DFT results

Sr6SiGeN6 (R3) | GLLB-SC | electron band mass: 1.07 m₀
CsRbHg3Sn2S8 (P1) | DFT (r2SCAN) | electron band mass: 0.32 m₀
Cs<sub>2</sub>TiF<sub>4</sub>Cl<sub>2</sub> (No. 12) | DFT (r2SCAN) (remark: doubtful) | electron band mass: 9.03 m₀
Be<sub>6</sub>SeS<sub>5</sub> (No. 157) | r2SCAN+D3(BJ) | electron band mass: 0.51 m₀